initially bare GaAs(110), after adsorbing 13.3 Cl per nm², reaction HCl(g) → Cl(surface) + 1/2 H2(g), 1.35 nm² cell by RPBE//r2SCAN+rVV10 (remark: r2SCAN+rVV10 missed its lab check on metals; a rebuilt layer, which a real surface needn't reach) => mean reaction energy (from zero up to this coverage) -0.35 eV
tetragonal SrTiO<sub>3</sub> in I4/mcm, Pd dopant on a Ti site (Pd<sub>Ti</sub>), charge -1, spin 1/2, about C1 symmetry, nucleus: O with 1 Ti at 1.88 Å, 1 Pd at 2.01 Å and 4 Sr at 2.67 to 2.86 Å, 2.01 Å from the atom with the most spin by HSE06 (remark: some of the distortion may be the host's own) => net p spin on the atom (in its PAW sphere) 0.014 electrons
a-HfO<sub>2</sub> with F coverage of 6.7 nm⁻², Hf atom (bonded to 4 Cl, and to 2 F of the surface) of intact adsorbed HfCl4, surface coverage 0.84 nm⁻² by HSE06 ΔSCF on r2SCAN+rVV10 geometries (remark: not checked against measurements; one small patch, and a learned potential made the glass; the surface is metastable, as it has a lower form; a bond of the surface opens; less sure for a transition metal in a compound) => core-level Hf 4f7/2 binding-energy shift (relative to Hf bonded to 4 Cl in gaseous HfCl4) -1.34 eV
rutile GeO<sub>2</sub> in P4<sub>2</sub>/mnm, As-vacancy pair (As<sub>Ge</sub>–V<sub>Ge</sub>), charge -2, spin 1/2, about C1 symmetry, nucleus: O with 2 Ge at 1.77 Å, 2.78 Å from the atom with the most spin by PBEsol on HSE06 geometries => isotropic ¹⁷O hyperfine coupling a -5.03 MHz, axial ¹⁷O hyperfine coupling b (A∥ = a + 2b) -8.07 MHz, net spin on the atom (in its Voronoi cell) 0.052 electrons
Ca/Sn co-doped zinc-blende AlN (25% Ca and 25% Sn, as fractions of cation sites), fully relaxed Al<sub>24</sub>Ca<sub>12</sub>Sn<sub>12</sub>N<sub>48</sub> supercell, one special quasi-random structure by r2SCAN (remark: not checked against measurements) => energy relative to the wurtzite phase 75.1 meV per formula unit
In-Ga-O in the amorphous phase (In:Ga at. ratio 1:2), Ga atom (bonded to 5 O; 3.61 Å from the defect) at an O vacancy (charge 0; the missing O was bonded to 2 In and 1 Ga; nearest metals In at 1.8 Å, Ga at 1.8 Å, In at 2.5 Å, Ga at 3.6 Å and Ga at 3.6 Å) by LAK on r2SCAN geometries (remark: such values missed their lab check; a learned potential made the glass) => quadrupole coupling C_Q of ⁷¹Ga 6.3 MHz
reaction Ru(cymene)(chd)* → Ru(chd)* + cymene* on Ru(0001) precovered with 5.0 H per nm², 1.59 nm² cell, chd: 1,3-cyclohexadiene, cymene: p-cymene by harmonic transition-state theory on RPBE//rev-vdW-DF2 (remark: the search may have missed a lower arrangement of the layer; DFT didn't follow the whole path; may be too fast, as any rise to the separated fragments isn't counted; the reactant is unbound in this method, so this means little) => log10 of the forward rate constant in s⁻¹ (200 °C) 2.5, log10 of the forward rate constant in s⁻¹ (300 °C) 4.3, log10 of the forward rate constant in s⁻¹ (400 °C) 5.6
SiCl<sub>2</sub>N(CH<sub>3</sub>)<sub>2</sub>* dissociation to N(CH<sub>3</sub>)<sub>2</sub>* and SiCl<sub>2</sub>* on the mixed Ni/Si termination of NiSi(010) (b < a < c setting) by optB88-vdW//rev-vdW-DF2 (remark: the same calculation in rev-vdW-DF2 missed its lab check) => activation barrier from the adsorbed reactant 0.52 eV
gaseous Cu(OAc), name: (acetato)copper by G0W0@ωB97X-D3(BJ)//ωB97X-D3(BJ) (remark: not checked against measurements) => binding energy of occupied level 13 (counted from the highest, with levels of like energy grouped) 23.6 eV, binding energy of occupied level 14 (counted from the highest, with levels of like energy grouped) 29.4 eV, binding energy of occupied level 15 (counted from the highest, with levels of like energy grouped) 32.4 eV
monoclinic ZrO2 in P21/c, C on O's site next to Cl on O's site, charge 0, spin 1/2, on the O site with 4 Zr at a mean 2.21 Å and the O site with 3 Zr at a mean 2.09 Å, about C1 symmetry, nucleus: Zr with 6 O at 2.03 to 2.22 Å and 1 Cl at 2.44 Å, 4.71 Å from the atom with the most spin by PBEsol on HSE06 geometries (remark: this charge is never the stable one) => net spin on the atom (in its Voronoi cell) 0.014 electrons
reactant complex (RC) of VOCl3 + (CH3)2NNH2 → VO(CH3N(CH3)NH)Cl2 + HCl, a gas-phase protolysis, singlet by ωB97X-D3(BJ) => V-Cl distance (bond that the reaction breaks) 2.21 Å, V-Cl Mayer bond order (bond that the reaction breaks) 0.97, H-N distance (bond that the reaction breaks) 1.02 Å, H-N Mayer bond order (bond that the reaction breaks) 0.97, V-N distance (bond that the reaction forms) 2.27 Å, V-N Mayer bond order (bond that the reaction forms) 0.51
W in Im-3m, randomly placed Sb atoms on W sites, defect-to-lattice-site ratio 12.0:100, frozen ions, orientationally averaged by LDA + Kubo-Greenwood on PBEsol geometries (remark: spin-orbit coupling, which is left out, would probably raise it) => residual resistivity 112 μΩ cm, residual resistivity per defect concentration 9.3 μΩ cm per % of sites